Formula; Space group; System; Theory; Remark; Result
CH3CH2CH3 adsorbed on the Al/Cu-terminated (001) surface of η2-CuAl, indexed with b < c < a; -; -; RPBE//rev-vdW-DF2; the same calculation in rev-vdW-DF2 missed its lab check; "E_ad (negative = bound) 0.15 eV; E_f (vs. CH4(g), H2(g)) 1.75 eV"
Si3N4/Si(001); -; "N atom (bonded to 3 Si at 1.72 to 1.94 Å; 2.5 Å from the defect's centre; 0.8 Å into the amorphous Si3N4 from the interface) at interstitial H (charge -1; 1.0 Å into the Si from the interface) in a stack"; HSE06 ΔSCF; "atoms' shifts narrowly missed their lab check; one small model of the interface"; N 1s BE shift vs. the same atom without the defect 0.83 eV
Te on Si's site near the interface of pseudomorphic Si0.75Ge0.25 on Si(001); -; 2.1 Å into the Si0.75Ge0.25 from interface 1, site bonded to 4 Si; r2SCAN meta-GGA; "one site in one model; includes a wider rearrangement of the stack; the same calculation in HSE06 missed its lab check"; defect effective U parameter centered on charge state +1 0.22 eV
wurtzite aluminum nitride; No. 186; Ti(Al)–Ca(Al), charge 0, atom: Ca with 4 N at 2.19 to 2.23 Å, part of the defect; r2SCAN meta-GGA; -; net Bader charge on Ca in the ground state 1.40 e
α-cristobalite SiO2(101) with a single-silanol surface concentration of 4.9 × 10¹⁴ cm⁻²; -; "reaction O-GaEt2* + N2H4 → O-GaEt(NHNH2)* + C2H6 (co-reactant's ligand exchange; following O-H* + GaEt3 → O-GaEt2* + C2H6; the grafted Ga is bonded to one O and one OH of the surface), 1.63 nm² surface cell"; r2SCAN+rVV10; -; "highest occupied orbital energy E_HOMO of the unreacted slab (vacuum level at zero) -6.14 eV; energy of the slab's lowest unoccupied state relative to the vacuum level before reaction -1.47 eV; E_HOMO (slab, vs. vacuum, after reaction, any gas product removed) -5.42 eV; E_LUMO of the reacted slab vs. vacuum (any gas-phase product removed) -1.30 eV"
C; Fd-3m; Mg on C's site, neutral, 2 unpaired electrons, 1e20 defects/cm³; r2SCAN + T-matrix and Boltzmann transport; "this method missed its lab check; leaves out scattering by the defect's spin or reorientation; rough, as its spin state depends on the k-points; rough, as a distortion around the defect is nearly unstable; sensitive to a small gap between the defect's levels"; "phonon thermal conductivity at 200 K 308 W m⁻¹ K⁻¹; phonon thermal conductivity at 400 K 282 W m⁻¹ K⁻¹; phonon thermal conductivity at 600 K 285 W m⁻¹ K⁻¹"
CH3NC(CH3)N(ads) → CH3NC(CH2)N(ads) + H(ads) on Al-terminated NiAl(100); -; -; harmonic transition-state theory on r2SCAN+rVV10//rev-vdW-DF2; the same calculation in rev-vdW-DF2 missed its lab check on barriers; "log10 of the forward rate constant in s⁻¹ at 200 °C 0.7; log10 of the forward rate constant in s⁻¹ at 300 °C 2.8; log10 of the forward rate constant in s⁻¹ at 400 °C 4.2; log10(k_rev/s⁻¹) at 300 °C, per site at unit coverages -2.7"
zinc-blende ZnSe; F-43m; Ga on Zn's site, charge +1; HSE06 hybrid DFT; -; "Ga–Se interatomic distance (4 closest Se neighbours) 2.44 Å; Ga–Se bond-stretching force constant (4 nearest Se neighbours) 5.4 eV/Å²"
gas-phase dissociative ionization e⁻ + Mo(NtBu)(NMe2) → Mo(NtBu) + NMe2⁺ (rearranged) + 2 e⁻; -; -; ωB97M-V//ωB97X-D3(BJ); "not checked against measurements; a ground state's spin is unsure"; thermodynamic threshold energy at 0 K 9.21 eV
CO* on m-ZrO2(001) fluorinated with 7.5 bridging F per nm²; -; undissociated, 0.93 molecules/nm²; rev-vdW-DF2//r2SCAN+rVV10; not checked against measurements; energy of adsorption, negative when adsorption is favorable -0.49 eV
cubic ordered Ga0.875Al0.125As; No. 216; Si(i) defect, alloy with an ordered atomic arrangement; HSE06 hybrid DFT; "a lower state may be missing; spin-orbit coupling matters here, and is left out; this method missed its lab check"; "(+2/0) transition level above the valence band 0.91 eV; (+2/0) transition level below the conduction band 0.58 eV"
individual Sn adatom at the Rh(111) B-step with triangular microfacets; -; -; r2SCAN+rVV10; "this method missed its lab check on barriers; the slab's magnetism may be an artefact"; "terrace migration energy for hopping, upper terrace 0.146 eV; diffusion barrier for hopping along the lower step edge 0.444 eV; hopping barrier for interlayer transport down the step, measured from the upper-edge site 0.560 eV; excess energy of the hop-down transition state over the terrace-hop transition state 0.536 eV; E_ex for descent of the step (from the upper edge) 0.510 eV; step-edge (Ehrlich–Schwoebel) barrier for interlayer exchange, descent saddle minus terrace saddle 0.486 eV"
tetragonal ordered Ga0.5Al0.5Sb; No. 115; Pb(Ga) defect, alloy with an ordered atomic arrangement; HSE06 hybrid DFT; this method missed its lab check; "most positive stable charge state 1 e; lower end of the stable charge-state range 0.00 e"
baddeleyite-type hafnia; -; Cu(i)–Y(Hf), defect charge +1, electron spin 1/2, point symmetry ~C1; DD-PBE0 on HSE06 geometries; -; "net unpaired spin on all copper atoms combined 0.62 electrons; net unpaired spin on all hafnium atoms combined -0.01 electrons; net unpaired spin on all oxygen atoms combined 0.39 electrons; net unpaired spin on all yttrium atoms combined 0.00 electrons"
[MoOF(OH)3(H2O)]⁻ in aqueous solution; -; distorted O_h, 2S+1 = 2; ωB97M-V/SMD//B3LYP-D4 with no outer waters; -; "HOMO level -8.327 eV; E(LUMO) (may correspond to a diffuse state) 0.730 eV; continuum solvation energy -327.6 kJ/mol; dipole moment in the center-of-mass frame 9.54 D"
second intermediate in the aqueous cleavage of the Si-Si bond of Si(OH)3-Si(OH)3 (a cluster model of silicon) by F⁻; -; "3 further explicit waters, etchant at 1 mol/L, associative path; at this point: with the bond broken and a new group on the center"; B3LYP-D4/C-PCM; -; "silicon–silicon separation along the bond to the leaving group 4.724 Å; Si–F distance to the incoming group 1.615 Å; angle between the newly bound group and the leaving group at the reaction center 154 degrees"
SiC; P63mc; interstitial Si at the threading edge (a-type) dislocation, 4H polytype, Burgers vector 1/3⟨11-20⟩, line along [0001], glide plane (1-100), lowest core structure found, one defect per 10.1 Å of line; HSE06 on r2SCAN geometries; "the same calculation in r2SCAN missed its lab check in Si; may not be converged with the cell's size; a better reconstructed core would probably bind less; may include the metastable core's own relaxation"; "E_b to the dislocation (E_b > 0 attractive), E_F − E_VBM = 0.97 eV 9.75 eV; E_b to the dislocation (E_b > 0 attractive), E_F − E_VBM = 1.89 eV 11.19 eV"
free-standing wurtzite (P6_3mc) GaN(0001) slab with 6 cation layers; -; cell: 2×2, cell area: 35 Å², adsorbates per cell: 2 × (F⁻ on positive face + H⁺ on negative face); r2SCAN+rVV10; not checked against measurements; "mean cation–anion bond length in cation layer 1 (numbered from the positively polarized face) 1.916 Å; mean cation–anion bond length in cation layer 2 (numbered from the positively polarized face) 1.933 Å; mean cation–anion bond length in cation layer 3 (numbered from the positively polarized face) 1.939 Å; mean cation–anion bond length in cation layer 4 (numbered from the positively polarized face) 1.939 Å; mean cation–anion bond length in cation layer 5 (numbered from the positively polarized face) 1.939 Å; mean cation–anion bond length in cation layer 6 (numbered from the positively polarized face) 1.922 Å"
H-passivated Si(110) (one H per top-layer Si) after substitution of F for H at 0.8 nm⁻²; -; recoil ejection of F from the surface, F recoil perpendicular to and away from the surface, outermost site, 1 F–Si surface bond, cell area 1.25 nm², 0 K; HSE06 on r2SCAN geometries; the same calculation in r2SCAN missed its lab check on differences between elements' cohesive energies; vertical dissociation energy for removing a neutral fluorine atom at fixed geometry 5.69 eV
ZnO (P63mc) with V on 1.39% of the Zn sites (5.9×10²⁰ cm⁻³); -; periodic array of neutral dopants, at the undoped r2SCAN lattice, no spin-orbit coupling; LAK on r2SCAN geometries; "not checked against measurements; one dopant per cell can't show mixed charge states"; free-electron count per dopant 1
W(110) (clean surface); -; "surface W atom (bonded to 10 W, and to 2 Cl of the adsorbate; 0.1 Å above the adsorbate-free surface's top heavy atom) beside the adsorbed product of the step TiCl2* → TiCl* + Cl* (earlier: TiCl4 dissociates at its bond to Cl, then the fragment gives Cl to the face), θ = 0.88 nm⁻²"; RPBE ΔSCF on r2SCAN+rVV10 geometries; "its lab check passed, but had no case like this; the product may have lower forms"; "W 4f7/2 binding energy (referenced to the Fermi level, calibrated to one measured line) 31.37 eV; W 4f7/2 core-level shift with respect to the substrate line -0.02 eV"
aqueous conversion of [MoO2(C2HO4)2(H2O)] (octahedral, singlet, ligand bound by 3 carboxyl O, protonated at carboxyl O ×2) to [MoO2(C2HO4)2] (octahedral, singlet, ligand bound by 4 carboxyl O, protonated at carboxyl O ×2); -; "balanced by liquid water; ligand, in any protonation state: oxalate"; ωB97M-V/SMD//B3LYP-D4 with 12 explicit outer waters and a learned potential's vibrations; "not checked against measurements; unsure by about 10 kJ/mol"; standard Gibbs free energy change at 25 °C 2.0 kJ/mol
amorphous In-Ga oxide (In:Ga = 1:5); -; "O atom (bonded to 3 Ga; 3.32 Å from the defect) at interstitial H (charge +1; as a hydroxyl; nearest metals Ga at 2.4 Å, Ga at 2.5 Å, Ga at 2.6 Å, In at 2.8 Å and Ga at 2.8 Å)"; LAK on r2SCAN geometries; "such values missed their lab check; a learned potential made the glass"; nuclear quadrupole coupling constant C_Q of ¹⁷O 5.33 MHz
gallium zinc oxide (amorphous, 1 Ga per 5 Zn); -; "O atom (of a hydroxyl; neighbours Zn at 1.97 Å (which has 4 O), Zn at 2.04 Å (4 O), Zn at 2.12 Å (5 O); H at 0.987 Å; 0.99 Å from the defect) at interstitial H (charge +1; as a hydroxyl; nearest metals Zn at 2.4 Å, Zn at 2.4 Å, Zn at 2.5 Å, Zn at 2.5 Å and Zn at 2.7 Å), 1 eV broadening, energies calibrated against the measured ZnO peak"; r2SCAN with half a core hole; "such values missed their lab check; a learned potential made the glass"; "photon energy at which the O K-edge absorption cross section first reaches 0.25 Mb 533.98 eV; intensity-weighted mean energy of the O K-edge absorption (528–548 eV) 540.17 eV; 1st peak energy in O K-XANES (of 3 peaks) 538.8 eV; O K-edge NEXAFS peak energy (2nd peak out of 3) 540.2 eV; O K-edge XAS peak energy E_peak (3rd of 3) 546.4 eV"